compound & case & functional & result \\
\hline
NbBr$_{5}$ + SiH$_{2}$Cl$_{2}$ → Nb(SiHCl$_{2}$)Br$_{4}$ + HBr (silylation, gas phase) & - & ωB97X-D3(BJ) & H-Br distance (new bond in the second product) 1.42 Å; H-Br Mayer bond order (new bond in the second product) 0.99 \\
reactant-side complex in the gas-phase protolytic ligand exchange MoBr$_{4}$ + (CH$_{3}$)$_{3}$CNH$_{2}$ → Mo((CH$_{3}$)$_{3}$CNH)Br$_{3}$ + HBr & 2S+1 = 3 & ωB97X-D3(BJ) & H-Br distance (bond that the reaction forms) 2.69 Å; H-Br Mayer bond order (bond that the reaction forms) 0.00 \\